Computed values

r2SCAN+rVV10 run on triclinic C9H7FeO4 in P-1 finished: bulk elastic modulus = 16 GPa
r2SCAN+rVV10 run on Rb3Au2TlSb2 in Pm finished: Rb 4p orbital occupancy per atom = 6.0, centroid of the occupied Rb 4p PDOS (E_VBM = 0) = -12.48 eV, Au 5d orbital occupancy per atom = 9.7, centroid of the occupied Au 5d PDOS (E_VBM = 0) = -4.27 eV, Tl 6s orbital occupancy per atom = 1.9, centroid of the occupied Tl 6s PDOS (E_VBM = 0) = -6.06 eV
r2SCAN+rVV10 run on monoclinic Rb2Cd2Po2S in C2/m finished: electron band mass = 0.17 m_e
r2SCAN+rVV10 run on tetragonal Ag2MgAsSe4 in I-4 finished: CIE L* = 57, CIELAB a* = 8, CIELAB yellow-blue coordinate b* = -6, CIE 1976 a,b chroma = 10
r²SCAN run on LiCuVO4 in Imma finished: elastic constant C44 = 57.1 GPa, elastic constant C55 = 45.2 GPa, elastic constant C66 = 59.0 GPa
r²SCAN run on RhPd3Pt3 in R-3 finished: size of the spin moment per rhodium atom with spin-orbit interaction included = 1.14 Bohr magnetons, size of the spin moment per palladium atom with spin-orbit interaction included = 0.33 Bohr magnetons, size of the spin moment per platinum atom with spin-orbit interaction included = 0.37 Bohr magnetons, total spin magnetic moment with spin-orbit coupling = 3.13 μB per formula unit
r2SCAN + spin-orbit coupling run on cubic MnPtCuGa in F-43m finished: orbital moment per Mn atom (M ∥ a) = 0.009 Bohr magnetons, orbital moment per Pt atom (M ∥ a) = 0.024 Bohr magnetons
r²SCAN run on Sc4CoAs in Pnma finished: As 4p orbital occupancy per atom = 4.1, normalized first moment of the occupied As 4p projected density of states about E_F = -3.52 eV
r²SCAN run on tetragonal Y2Ni3PtAs4 in P-4m2 finished: V_zz at the Y nucleus = -1.30 ×10²¹ V/m², Y quadrupolar asymmetry parameter η_Q = 0.44
r²SCAN run on orthorhombic Y6IrIn2 in Amm2 finished: average atomic basin volume of yttrium from Bader analysis = 20.4 Å^3, average atomic basin volume of iridium from Bader analysis = 41.3 Å^3, average atomic basin volume of indium from Bader analysis = 44.4 Å^3
r2SCAN+rVV10 shifted to the HSE06 gap run on trigonal SrI2·6H2O in P321 finished: direct-transition absorption onset at α = 1 × 10⁴ cm⁻¹ = 4.64 eV, calculated excess of the optical onset over the energy gap = 0.15 eV, direct-transition absorption onset at α = 10 × 10⁴ cm⁻¹ = 6.07 eV, direct absorption coefficient at 589 nm = 0.00 per μm, ideal PCE at 0.5 μm absorber thickness (direct transitions only) = 0.0 %
r²SCAN run on Y2FeCoGe2C in Cm finished: formation energy = -0.60 eV per atom
r²SCAN run on VFe4AlSi2 in R-3m finished: hydrostatic pressure coefficient of the energy gap = 3.2 meV/GPa, calculated band gap volume deformation potential = -0.85 eV, calculated logarithmic volume derivative of the minimum direct bandgap = -1.09 eV, bulk modulus (K) = 262 GPa
r²SCAN run on orthorhombic PdCuAu in Cmcm finished: average net Bader charge per Pd atom = -0.13 e, average net Bader charge per Cu atom = 0.22 e, average net Bader charge per Au atom = -0.10 e
r²SCAN run on orthorhombic MnCoB in Pnma finished: intraband plasma frequency = 3.87 eV, rms electron group velocity at E_F = 3.37 ×10⁵ m/s, interconnect figure of merit ρλ = 13.0 ×10⁻¹⁶ Ω m², minimum plasma energy ħω_p = 3.16 eV, largest principal value of ω_p = 4.19 eV, resistivity–mean free path product along the best axis = 10.7 ×10⁻¹⁶ Ω m²
r²SCAN run on orthorhombic Y3Co4Ge4 in Immm finished: average atomic basin volume of yttrium from Bader analysis = 14.8 Å^3, average atomic basin volume of cobalt from Bader analysis = 14.7 Å^3, average atomic basin volume of germanium from Bader analysis = 21.2 Å^3
r2SCAN+rVV10 run on tetragonal SrPd2Bi2 in P4/nmm finished: worst-axis resistivity scaling figure of merit ρ_0 × λ = 49.4 ×10⁻¹⁶ Ω m²
r²SCAN run on SmYbS3 in Cmcm finished: average volume per atom = 22.9 Å^3/atom
r2SCAN+rVV10 run on CsRbMoSe4 in P21/m finished: energy above the ground-state hull = 3 meV/atom, atomisation energy per atom = 3.64 eV per atom, calculated density = 4.35 g/cc
r²SCAN run on AgZnInF6 in P-31c finished: average net Bader charge per Ag atom = 0.83 e, average net Bader charge per Zn atom = 1.51 e, average net Bader charge per In atom = 2.18 e, average net Bader charge per F atom = -0.75 e
r²SCAN run on monoclinic Y2NiZn2 in C2/m finished: average volume per atom = 20.2 Å^3/atom
r2SCAN + spin-orbit coupling run on orthorhombic Ta5MnRu6 in Immm finished: magnetocrystalline anisotropy constant = 0.19 MJ/m³, magnetic anisotropy ΔE = 0.22 meV per magnetic atom, anisotropy field B_a = 1.3 T, κ (magnetic hardness) = 1.31, BH_max limit = 27 kJ/m³, spin magnetization μ₀M = 0.37 T
r²SCAN run on rhombohedral MgSc2SnO6 in R3 finished: shear modulus G = 83.7 GPa, E = 216 GPa, Poisson ratio = 0.29, calculated density = 4.75 g/cc, bulk modulus (K) = 170 GPa, Ranganathan–Ostoja-Starzewski anisotropy index = 0.11
HSE run on triclinic MgV4O10·4H2O in P-1 finished: calculated lowest direct bandgap = 3.33 eV
r2SCAN+rVV10 run on rhombohedral ordered Ba0.5Ca0.5Te in R-3m finished: bulk elastic modulus = 37 GPa
r2SCAN+rVV10 run on CsNa2BiBr6 in R3 finished: magnitude of C_Q(Bi) = 44.4 MHz, highest NQR transition frequency for Bi = 7.40 MHz
r²SCAN run on orthorhombic BaLaON in Pmc21 finished: electron DOS effective mass = 0.43 m_e, N_c at 300 K = 7.1e+18 per cm³, energy separation between the two lowest conduction bands = 0.92 eV, effective mass of holes = 1.5 m_e, DOS effective mass m*_DOS (holes) = 2.1 m_e, valence band effective density of states N_v at 300 K = 7.6e+19 per cm³
r²SCAN run on tetragonal RhGaAl in I4mm finished: Re ε_r at 633 nm wavelength = 14, imaginary permittivity ε″ at 633 nm = 11
r2SCAN shifted to the HSE06 gap run on tetragonal indium phosphate (InPO4) in I-4 finished: direct-transition absorption onset at α = 1 × 10⁴ cm⁻¹ = 5.91 eV, calculated excess of the optical onset over the energy gap = 0.61 eV, direct-transition absorption onset at α = 10 × 10⁴ cm⁻¹ = 6.57 eV, direct absorption coefficient at 589 nm = 0.00 per μm, ideal PCE at 0.5 μm absorber thickness (direct transitions only) = 0.0 %
r²SCAN run on orthorhombic HfZr2Rh2PdAl3 in Amm2 finished: calculated energy gap = 0.00 eV
r²SCAN run on cubic TaCo4Zn in F-43m finished: saturation magnetisation μ_0M_s = 0.82 T, spin polarisation at the Fermi level = -56 %
r²SCAN run on rhombohedral Y4Rh2Ga in R-3m finished: Y-4d N(E_F) per eV per Y atom = 0.54, Rh-4d N(E_F) per eV per Rh atom = 0.28, Ga-4s N(E_F) per eV per Ga atom = 0.059, Ga-4p N(E_F) per eV per Ga atom = 0.53